Computed values

hexagonal Mo3NbS8 in No. 187 was studied in PBE+D2, where its theoretical VBM–CBM gap equals 0.00 eV.